Simulation summary

first intermediate in the aqueous cleavage of the Si-O bond of Si(NHSiH3)2(OH)-OSiH3 (a cluster model of silicon oxynitride) by acid hydrolysis with H3O⁺, 3 further explicit waters, etchant at 1 mol/L, associative path; at this point: adduct / B3LYP-D4/C-PCM / internuclear distance of the scissile Si–O bond to the leaving group: 1.654 Å
first transition state in the aqueous cleavage of the Si-O bond of Si(OH)3-OPO(OH)2 (a cluster model of phosphosilicate glass) by water (helped by H3PO4), 3 further explicit waters, etchant at 1 mol/L, associative path; at this point: Si-O forms / B3LYP-D4/C-PCM / internuclear distance of the scissile Si–O bond to the leaving group: 1.678 Å / absolute value of the imaginary frequency: 109 1/cm / bond-forming Si–O distance: 2.255 Å / angle θ between the incipient bond and the bond to the leaving group (LG): 80 deg
third transition state in the aqueous cleavage of the Si-O bond of Si(OH)3-OSi(OH)F2 (a cluster model of SiO2) by water (helped by H3PO4), 3 further explicit waters, etchant at 1 mol/L, associative path; at this point: Si-O breaks and H transfer / B3LYP-D4/C-PCM / internuclear distance of the scissile Si–O bond to the leaving group: 1.984 Å / absolute value of the imaginary frequency: 625 1/cm
intermediate minimum on the reaction profile for Si–O scission by OH⁻ in the water-solvated SiO$_{2}$ model cluster Si(OSiH$_{3}$)$_{2}$(OH)-OSiH$_{3}$, 3 further explicit waters, etchant at 1 mol/L, associative path; at this point: adduct / B3LYP-D4/C-PCM / internuclear distance of the scissile Si–O bond to the leaving group: 1.794 Å
second transition state for Si–O bond cleavage in SiF$_{3}$-OSiF$_{3}$ (SiO$_{2}$ cluster model) by HF in aqueous solution, 3 further explicit waters, etchant at 1 mol/L, associative path; at this point: Si-O forms / B3LYP-D4/C-PCM / internuclear distance of the scissile Si–O bond to the leaving group: 1.696 Å / absolute value of the imaginary frequency: 57 1/cm / bond-forming Si–O distance: 2.948 Å / angle θ between the incipient bond and the bond to the leaving group (LG): 74 deg
the first intermediate in the aqueous cleavage of the Si-O bond of Si(OH)F2-OSiH3 (a cluster model of SiO2) by H2F3⁻, 3 further explicit waters, etchant at 1 mol/L, associative path; at this point: adduct / B3LYP-D4/C-PCM / internuclear distance of the scissile Si–O bond to the leaving group: 1.679 Å
first intermediate in the aqueous cleavage of the Si-O bond of SiF3-OSi(OH)3 (a cluster model of SiO2) by HF with H3O⁺, 3 further explicit waters, etchant at 1 mol/L, its parts already together, associative path; at this point: adduct / B3LYP-D4/C-PCM / internuclear distance of the scissile Si–O bond to the leaving group: 1.635 Å
third transition state in the aqueous cleavage of the Si-O bond of Si(OSiH3)2F-OSiH3 (a cluster model of SiO2) by HF with HCl, 3 further explicit waters, etchant at 1 mol/L, its parts already together, associative path; at this point: Si-O breaks / B3LYP-D4/C-PCM / internuclear distance of the scissile Si–O bond to the leaving group: 2.265 Å / absolute value of the imaginary frequency: 134 1/cm
the second transition state in the aqueous cleavage of the Si-O bond of Si(OH)F2-OSiH3 (a cluster model of SiO2) by HF with HCl, 3 further explicit waters, etchant at 1 mol/L, its parts already together, associative path; at this point: Si-O breaks and H transfer / B3LYP-D4/C-PCM / internuclear distance of the scissile Si–O bond to the leaving group: 2.690 Å / absolute value of the imaginary frequency: 64 1/cm
gas-phase reaction Si(CH3)2(N(CH3)2)2 + C6H5OH → Si(CH3)2(OC6H5)(N(CH3)2) + HN(CH3)2, second reactant: a molecular model of a phenolic hydroxyl; surface modeled: an oxidised carbon mask, or a resist / ωB97X-D3(BJ) / newly formed Si–O bond distance in product 1: 1.68 Å / Mayer bond index for the Si-O bond formed in the first product: 1.08 / charge on Si in the first product from Hirshfeld population analysis: 0.46 e / length of the new hydrogen–nitrogen bond in the second reaction product: 1.01 Å / MBO of the newly formed H–N bond in product 2: 0.98
second intermediate in the aqueous cleavage of the Si-O bond of Si(OH)3-OSn(OH)3 (a cluster model of a silicate of Sn) by HF with H3O⁺, 3 further explicit waters, etchant at 1 mol/L, its parts already together, associative path; at this point: adduct / B3LYP-D4/C-PCM / internuclear distance of the scissile Si–O bond to the leaving group: 1.837 Å / Si–F distance to the incoming group: 1.702 Å / entering group–reaction centre–leaving group bond angle: 180 deg
second intermediate in the aqueous cleavage of the Si-O bond of SiF2-O in the ring SiF2O(SiH2O)2 (a cluster model of strained SiO2) by H3PO4, 3 further explicit waters, etchant at 1 mol/L, associative path; at this point: adduct / B3LYP-D4/C-PCM / internuclear distance of the scissile Si–O bond to the leaving group: 2.007 Å
third intermediate in the aqueous cleavage of the Si-O bond of SiF3-OSiH3 (a cluster model of SiO2) by HCl, 3 further explicit waters, etchant at 1 mol/L, its parts already together, associative path; at this point: adduct / B3LYP-D4/C-PCM / internuclear distance of the scissile Si–O bond to the leaving group: 1.880 Å / Si–Cl distance to the incoming group: 2.214 Å / entering group–reaction centre–leaving group bond angle: 90 deg
the second intermediate in the aqueous cleavage of the Si-O bond of C6H18O3Si3 (SMILES C[Si]1(C)O[Si](C)(C)[O:2][Si:1](C)(C)O1, between its mapped atoms) by acid hydrolysis with H3O⁺, 3 further explicit waters, etchant at 1 mol/L, associative path; at this point: adduct / B3LYP-D4/C-PCM / internuclear distance of the scissile Si–O bond to the leaving group: 2.032 Å
activated complex in the gas-phase reaction between Si(CH$_{3}$)$_{3}$(OCH$_{3}$) and cyclic OSiH$_{2}$OSiH$_{2}$ yielding Si(CH$_{3}$)$_{3}$(OSiH$_{2}$OSiH$_{2}$OCH$_{3}$), singlet path; second reactant: a molecular model of a siloxane ring of two Si; surface modeled: silica / ωB97X-D3(BJ) / Si-O distance (longer forming bond): 1.89 Å / Si-O Mayer bond order (longer forming bond): 0.62
initial intermediate in aqueous-phase Si–O bond breaking by OH⁻ in the SiF$_{3}$–OSi(OH)$_{3}$ cluster model of SiO$_{2}$, 3 further explicit waters, etchant at 1 mol/L, associative path; at this point: adduct / B3LYP-D4/C-PCM / internuclear distance of the scissile Si–O bond to the leaving group: 1.641 Å
transition state of the gas-phase ligand exchange Ir(acac)(CO)2 + SiCl4 → IrCl(CO)2 + SiCl3OC(CH3)(CHC(CH3)(O)), singlet path, step 2 of 2; acac: acetylacetonate / ωB97X-D3(BJ) / silicon–oxygen distance for the bond that the reaction forms: 1.78 Å / bond order (Mayer) of the Si–O bond formed on going from reactants to products: 1.42
TS2 for aqueous Si–O hydrolysis of Si(OH)$_{3}$-OSiH$_{3}$ (SiO$_{2}$ cluster model) by H2O, 1 further explicit water, in pure water, associative path; at this point: Si-O breaks and 2 H transfers / B3LYP-D4/C-PCM / internuclear distance of the scissile Si–O bond to the leaving group: 1.816 Å / absolute value of the imaginary frequency: 265 1/cm
the second transition state in the aqueous cleavage of the Si-O bond of Si(OSiH3)2(OH)-OSiH3 (a cluster model of SiO2) by water (helped by ethylenediamine), 3 further explicit waters, etchant at 1 mol/L, associative path; at this point: H transfer / B3LYP-D4/C-PCM / internuclear distance of the scissile Si–O bond to the leaving group: 1.762 Å / absolute value of the imaginary frequency: 576 1/cm
the first intermediate in the aqueous cleavage of the Si-O bond of Si(NHSiH3)(OSiH3)(OH)-OSiH3 (a cluster model of silicon oxynitride) by acid hydrolysis with H3O⁺, 3 further explicit waters, etchant at 1 mol/L, associative path; at this point: adduct / B3LYP-D4/C-PCM / internuclear distance of the scissile Si–O bond to the leaving group: 1.637 Å
second transition state in the aqueous cleavage of the Si-O bond of Si(OH)2-O in the ring Si(OH)2O(Si(OH)2O)2 (a cluster model of strained SiO2) by water, 3 further explicit waters, in pure water, associative path; at this point: Si-O breaks and H transfer / B3LYP-D4/C-PCM / internuclear distance of the scissile Si–O bond to the leaving group: 1.902 Å / absolute value of the imaginary frequency: 341 1/cm
the fourth transition state in the aqueous cleavage of the Si-O bond of Si(OSiH3)(OH)2-OSiH3 (a cluster model of SiO2) by water (helped by F⁻), 3 further explicit waters, etchant at 1 mol/L, associative path; at this point: Si-O breaks / B3LYP-D4/C-PCM / internuclear distance of the scissile Si–O bond to the leaving group: 2.217 Å / absolute value of the imaginary frequency: 101 1/cm
intermediate in the aqueous cleavage of the Si-O bond of Si(CH3)-O at a corner of the cage Si4O6, whose other corners bear H (a cluster model of a low-k organosilicate) by HF2⁻, 3 further explicit waters, etchant at 1 mol/L, associative path; at this point: adduct / B3LYP-D4/C-PCM / internuclear distance of the scissile Si–O bond to the leaving group: 1.726 Å / Si–F distance to the incoming group: 1.762 Å / entering group–reaction centre–leaving group bond angle: 88 deg
second transition state in the aqueous cleavage of the Si-O bond of Si(CH(CH3)2)(OH)2-OSiH3 (a cluster model of a low-k film or a silane's monolayer) by OH⁻, 3 further explicit waters, etchant at 1 mol/L, associative path; at this point: Si-O breaks / B3LYP-D4/C-PCM / internuclear distance of the scissile Si–O bond to the leaving group: 2.243 Å / absolute value of the imaginary frequency: 168 1/cm
transition state of the gas-phase reaction Al(CH3CH(CH3)O)(CH3)2 + Si(NH2)(OSiH3)3 → Al(CH3)2(NH2) + Si(OSiH3)3(OCH(CH3)2), singlet path, step 1 of 2; second reactant: a molecular model of an amino group on oxide; surface modeled: silicon oxynitride / ωB97X-D3(BJ) / silicon–oxygen distance for the bond that the reaction forms: 2.37 Å / bond order (Mayer) of the Si–O bond formed on going from reactants to products: 0.21
the fourth intermediate in the aqueous cleavage of the Si-O bond of Si(OH)3-OAl(OH)2(H2O) (a cluster model of a silicate of Al) by HF, 3 further explicit waters, etchant at 1 mol/L, associative path; at this point: adduct / B3LYP-D4/C-PCM / internuclear distance of the scissile Si–O bond to the leaving group: 1.812 Å / Si–F distance to the incoming group: 1.717 Å / entering group–reaction centre–leaving group bond angle: 177 deg
first transition state in the aqueous cleavage of the Si-O bond of Si(OH)2-O in the ring Si(OH)2O(Si(OH)2O) (a cluster model of strained SiO2) by H3PO4, 3 further explicit waters, etchant at 1 mol/L, associative path; at this point: Si-O forms / B3LYP-D4/C-PCM (remark: a structure keeps a stray imaginary mode) / internuclear distance of the scissile Si–O bond to the leaving group: 1.690 Å / absolute value of the imaginary frequency: 57 1/cm / bond-forming Si–O distance: 2.905 Å / angle θ between the incipient bond and the bond to the leaving group (LG): 81 deg
third transition state in the aqueous cleavage of the Si-O bond of Si(OH)3-OSiH3 (a cluster model of SiO2) by HF with HCl, 3 further explicit waters, etchant at 1 mol/L, its parts already together, associative path; at this point: Si-O breaks / B3LYP-D4/C-PCM / internuclear distance of the scissile Si–O bond to the leaving group: 2.267 Å / absolute value of the imaginary frequency: 154 1/cm
TS1 (Si(OH)F$_{2}$-OSiH$_{3}$ + H$_{3}$PO$_{4}$, Si–O cleavage, SiO$_{2}$ cluster model, aq.), 3 further explicit waters, etchant at 1 mol/L, associative path; at this point: Si-O forms / B3LYP-D4/C-PCM / internuclear distance of the scissile Si–O bond to the leaving group: 1.617 Å / absolute value of the imaginary frequency: 146 1/cm / bond-forming Si–O distance: 2.228 Å / angle θ between the incipient bond and the bond to the leaving group (LG): 85 deg
intermediate minimum on the reaction profile for Si–O scission by OH⁻ in the water-solvated SiO$_{2}$ model cluster Si(OH)$_{2}$F-OSi(OH)$_{3}$, 4 further explicit waters, etchant at 1 mol/L, associative path; at this point: adduct / B3LYP-D4/C-PCM / internuclear distance of the scissile Si–O bond to the leaving group: 1.691 Å
third intermediate in the aqueous cleavage of the Si-O bond of SiF3-OSiH3 (a cluster model of SiO2) by HF, 3 further explicit waters, etchant at 1 mol/L, associative path; at this point: adduct / B3LYP-D4/C-PCM / internuclear distance of the scissile Si–O bond to the leaving group: 1.896 Å
the intermediate in the aqueous cleavage of the Si-O bond of Si(OH)3-OSO2OH (a cluster model of SiO2 in sulfuric acid) by water, 3 further explicit waters, in pure water, associative path; at this point: adduct / B3LYP-D4/C-PCM / internuclear distance of the scissile Si–O bond to the leaving group: 1.752 Å